Simulation summary

r2SCAN meta-GGA run on Hf4RuZn3 (P4/mmm) finished: intensity reflection coefficient at 450 nm = 53 %, intensity reflection coefficient at 550 nm = 54 %, intensity reflection coefficient at 633 nm = 60 %, intensity reflection coefficient at 650 nm = 60 %
r²SCAN+U+rVV10 run on Fe3(O2)4(PO4)2 (P-1) finished: highest spin moment in any atom-centred sphere = 3.77 μB
r2SCAN meta-GGA run on Mg3Pd2PtZn3 (P-62m) finished: D(EF) with spin-orbit interaction = 0.35 per eV per atom
r2SCAN meta-GGA run on CaRhZn2Ga (Imm2) finished: stiffness matrix element C11 = 82.9 GPa, stiffness matrix element C12 = 67.6 GPa, stiffness matrix element C13 = 78.2 GPa, stiffness matrix element C22 = 95.9 GPa, stiffness matrix element C23 = 82.5 GPa, stiffness matrix element C33 = 121 GPa
r2SCAN meta-GGA run on ScTiNiSi2 (C2/m) finished: interband contribution to ε2 at 3 eV = 13, interband contribution to ε2 at 5 eV = 10
r²SCAN shifted to the HSE06 gap run on K2Mg3F8 (C2/m) finished: absorption threshold for vertical transitions at α = 1 μm⁻¹ = 8.90 eV, calculated excess of the optical onset over the energy gap = 0.19 eV, absorption threshold for vertical transitions at α = 10 μm⁻¹ = 9.59 eV, linear absorption coefficient (direct transitions, 589 nm) = 0.00 per μm, ideal solar cell efficiency for a 0.5 μm thick absorber with direct absorption only = 0.0 %
HSE06 hybrid DFT run on CsRb2OsCl8 (P2/m) finished: calculated band gap = 0.6 eV
r2SCAN meta-GGA run on Li4Be3(PO4)3Cl (P-43n) finished: incompressibility = 73 GPa